Calculated properties

[optB88-vdW//rev-vdW-DF2] surface reaction CH₂CHO(ads) + O(ads) → CHCHO(ads) + OH(ads) on W(110) (remark: not checked against measurements): ΔE_rxn (species adsorbed separately) = 0.80 eV
[r²SCAN on HSE06 geometries] diamond cubic Si in Fd-3m, interstitial Nb, charge +2, spin 3/2, about Td symmetry, nucleus: Si with 4 Si at 2.35 to 2.36 Å, 6.1 Å from the atom with the most spin, mean of 24 alike (remark: sensitive to the k-mesh): Voronoi spin population of the atom = 0.009 electrons
[r²SCAN] zinc-blende InP in F-43m, interstitial Ru, in the lowest form on its migration path (remark: a rival form or path lies close; this method missed its lab check): relaxation volume ΔV_rel of the 0 charge state = 12.2 Å3
[HISS] Cl_O in low-density a-InGaZnO₄ (5.53 g/cm³), EF at the conduction band edge, referenced to half the total energies of Cl₂ and O₂ (remark: a learned potential made the glass; not checked against measurements): std. dev. of formation energy over sites, q = +1 = 0.57 eV
[transition-state theory on r²SCAN+rVV10] amorphous SiO₂ surface with an OH density of 4.1 nm⁻², reaction Mo(CO)6 → Mo(CO)5* + CO at a full inhibitor layer of 1,2,4-triazole (bound by triazole + OH* → C2H2N3* + H2O; 3.4 per nm²), 1.45 nm² supercell, gas pressure 10 Pa (remark: not checked against measurements; one patch of a glass that a learned potential made; the slab has a lower form; with estimated vibrations): log₁₀ of the net reaction rate per surface site (s⁻¹) at 150 °C, side reactions ignored = -15.4, log₁₀ of the net reaction rate per surface site (s⁻¹) at 250 °C, side reactions ignored = -12.5, log₁₀ of the net reaction rate per surface site (s⁻¹) at 350 °C, side reactions ignored = -10.6
[rev-vdW-DF2//r²SCAN+rVV10] pristine anatase TiO₂(101), etch step HBr(g) → Br (on 1 Ti) + H (on 1 O) (HBr splitting its H-Br bond, starting over Ti and O), surface area of 1.16 nm² per cell (remark: not checked against measurements): adsorption energy before reaction (negative if bound) = -0.35 eV, energy of reaction, separated reactants to product = -0.94 eV
[r²SCAN+rVV10] unsupported (010) nanosheet comprising 6 cationic layers of orthorhombic Pca21-ZrO₂, c-axis polarization, NH-for-O substitution on both sides of the slab (1 per side, cell area 27 Å²) (remark: not checked against measurements): surface energy (mean of both faces, relative to the crystal and free NH3 and H2O at 0 K) = 2.83 J/m2, energy with respect to the bulk monoclinic (P21/c) phase and isolated NH₃ and H₂O molecules at 0 K = 825.2 meV per cation, parent bulk phase energy with the monoclinic (P21/c) bulk set to zero = 34.8 meV per cation, ΔE_rxn of the bare slab with NH₃, evolving H₂O, per O exchanged for NH (negative if exothermic) = 1.240 eV
[transition-state theory on r²SCAN+rVV10 with PBEsol's prefactor] single Ru adatom on Mo(110) with Cr in a quarter of its top layer (remark: not checked against measurements; the added element's arrangement is assumed; the prefactor is assumed, and may be tenfold off): adatom-surface atom exchange rate per path at 25 °C = 2.3e-24 s⁻¹, adatom-surface atom exchange rate per path at 100 °C = 3.8e-17 s⁻¹, adatom-surface atom exchange rate per path at 250 °C = 6.6e-09 s⁻¹, adatom-surface atom exchange rate per path at 400 °C = 0.00024 s⁻¹
[DD-r²SCAN] baddeleyite-type HfO₂, substitutional selenium on the oxygen site, O site surrounded by 3 Hf atoms averaging 2.08 Å away, m_tot(q = +2) = 0 μB, m_tot(q = +1) = 1 μB (remark: it has rearranged away from the named sites; a lower electronic state was found; one charge is never the lowest (negative U); from an extrapolated curve; such barriers missed their lab check, and real ones can be far lower): classical activation energy for electron capture at charge +2, from the CC diagram = 0.43 eV
[scalar-relativistic r²SCAN] single gas-phase pair of neutral K and Cu atoms, lowest electronic state found, unrestricted calculation: ⟨S**2⟩ at r = 1.8 Å = 0.00, ⟨S**2⟩ at r = 2 Å = 0.00, ⟨S**2⟩ at r = 2.2 Å = 0.00
[DD-RSH-CAM] GaAl7N8 in Cm, Hf on Ga's site, an ordered alloy (remark: spin-orbit coupling matters here, and is left out; less sure for a partly filled d or f shell; a lower state may be missing; a charge may not be stable; this method missed its lab check): E(0/−1) - E_VBM = 5.95 eV, E_CBM - E(0/−1) = 0.04 eV
[ωB97M-V//ωB97X-D3(BJ)] an intermediate of the gas-phase ligand exchange TiF4 + BH3 → TiHF3 + BH2F, singlet, with both the old and the new bonds (remark: not checked against measurements): relative enthalpy at 298 K (vs. separated reactants) = -36.3 kJ mol⁻¹
[rev-vdW-DF2 on r²SCAN+rVV10 geometries] amorphous-phase Al₃O₃N, one H2O molecule (remark: not checked against measurements; a learned potential made the glass; for the intact gas, which may also react with the glass): solution energy at the most stable site (relative to the free gas, negative if bound, median of 5 cells) = -0.04 eV
[ωB97M-V//ωB97X-D3(BJ)] gas-phase protolysis Rh(C2H4)2Cp + CH3OH → Rh(C2H4)2(CH3O) + CpH: transmission coefficient κ (Eckart tunneling, highest TS, 100 °C) = 1, transmission coefficient κ (Eckart tunneling, highest TS, 200 °C) = 1, transmission coefficient κ (Eckart tunneling, highest TS, 300 °C) = 1, transmission coefficient κ (Eckart tunneling, highest TS, 400 °C) = 1
[r²SCAN+rVV10] (0001) face of beta-Si₃N₄ bearing, per square nanometer, 6.0 F and 6.0 NH, then modified by adsorption of 5.3 HF per square nanometer, surface area of 1.50 nm² per cell (remark: a rebuilt layer, which a real surface needn't reach; from a provisional projection): mean ICOHP of the intact Si–N back bonds before modification, for surface Si bonded to 1 F of the added atoms = -8.06 eV, mean ICOHP of the intact Si–N back bonds after modification, for surface Si bonded to 1 added F = -8.37 eV
[HSE06] wurtzite GaN in P6₃mc, hexagonal, substitutional germanium on the gallium site paired with substitutional oxygen on the nitrogen site, minimum-energy configuration at every charge state (remark: not checked against measurements): relaxation volume ΔV_rel of the 0 charge state = 4.5 Å3, rate of change of formation energy with (001) in-plane biaxial tensile strain at charge 0 = -124 meV/%, strain sensitivity of the defect formation energy under [100] uniaxial tensile stress, signed minimum over orientations (q = 0) = -72 meV/%, strain derivative of the defect formation energy for uniaxial stress along [100] (tensile strain positive), charge state 0, maximum over defect orientations = 18 meV/%
[HSE06] NaAlGe in P4/nmm, tetragonal, r2SCAN-relaxed structure: resistivity–mean free path product for transport along a, constant-λ approximation = 77.0 ×10⁻¹⁶ Ω m², ρλ along the c axis at constant λ = 911 ×10⁻¹⁶ Ω m², resistivity times electron mean free path (same λ for all states, from the directional mean of the conductivity) = 111 ×10⁻¹⁶ Ω m²
[transition-state theory on r²SCAN+rVV10] pristine TiN(100), MoCl5 adsorbed on a full inhibitor layer of pyridine (bound by pyridine → C5H4N* + ½ H2; 4.5 per nm²), 1.78 nm² supercell, gas pressure 10 Pa (remark: not checked against measurements; each molecule is taken to wait as the bound ion; its electronic state is in doubt; the adsorbed precursor is ionized, so this holds only at about one per cell; with estimated vibrations): log10 θeq of the intact molecule at 400 °C, neglecting reactions = 0.0
[PBEsol on r²SCAN geometries] TiN(001)/a-HfO₂/TiN(001) MIM structure with 5.2 added oxygen atoms per nm², interstitial O (1.8 Å into the amorphous HfO2 from the electrode's outer plane; nearest its centre are O at 0.0 Å, Ti at 1.8 Å and Hf at 2.2 Å) in a stack (remark: atoms' shifts narrowly missed their lab check; one small model of the interface; the stack has a lower, rebuilt form; includes a wider rearrangement of the stack; atoms move off their sites): defect-induced initial-state O 1s CLS of a single atom at 2.8 Å from the centre of the defect = -0.34 eV, defect-induced initial-state N 1s CLS of a single atom at 3.0 Å from the centre of the defect = -0.03 eV, defect-induced initial-state N 1s CLS of a single atom at 3.1 Å from the centre of the defect = -0.03 eV, defect-induced initial-state O 1s CLS of a single atom at 3.1 Å from the centre of the defect = -0.06 eV, initial-state Ti 2p core-electron binding energy shift (ΔCEBE) induced by the defect on one atom lying 3.4 Å from its centre, the lower in value of 2 classes at that radius = -0.07 eV, defect-induced ΔEB(Ti 2p) (initial state, one atom 3.4 Å from the defect center, higher of 2 distinct values there) = 0.01 eV
[scalar-relativistic r²SCAN] single gas-phase pair of neutral Ca and Sr atoms, CM-frame energies, classical scattering off the repulsive wall of the lowest electronic state found (remark: not checked against measurements): cross section for momentum transfer at an energy of 100 eV = 4.44 Å², cross section for momentum transfer at an energy of 300 eV = 2.57 Å², cross section for momentum transfer at an energy of 1000 eV = 1.26 Å², cross section for momentum transfer at an energy of 3000 eV = 0.604 Å²
[rev-vdW-DF2] CCCHCHCHCHCHO* dissociation to CCCHCHCHCHCO* + H* at the (111) surface of copper (remark: not checked against measurements): ΔE_rxn (species adsorbed separately) = 0.60 eV
[PBEsol + non-self-consistent spin-orbit coupling on rescaled r²SCAN geometries] IrAl in Pm3̄m, cubic, unsupported (110) film with a thickness of 1.48 nm, made, [11̄0] transport, 7 ML slab, 300 K (remark: not checked against measurements): width-normalised ballistic conductance for a chemical potential shift of -0.2 eV = 6.04 G₀/nm, width-normalised ballistic conductance for a chemical potential shift of -0.1 eV = 5.82 G₀/nm, width-normalised ballistic conductance for a chemical potential shift of +0.1 eV = 4.96 G₀/nm, width-normalised ballistic conductance for a chemical potential shift of +0.2 eV = 5.05 G₀/nm
[PBEsol on rescaled r²SCAN geometries (VASP)] GaAs in F4̄3m, cubic, substitutional Bi on the As site at the (111) intrinsic stacking fault, net charge 0 e (remark: not checked against measurements): segregation energy at the site closest to the fault plane (negative = bound) = -0.031 eV
[r²SCAN] non-polar orthorhombic (Pbcn) HfO2 with Zr on 50% of the cation sites, stress-free, one quasi-random Hf16Zr16O64 cell (remark: not checked against measurements): total energy difference with respect to the polar Pca2_1 polymorph = 47.0 meV per formula unit